formula	symmetry	theory	layer thickness between outermost nuclei [Å]	layer strain when freed [%]	layer spacing in the crystal [Å]	shortest contact between layers [Å]
La$_4$P$_2$Se	R-3m, No. 166	r2SCAN+rVV10	10.41	-0.8	13.71	4.08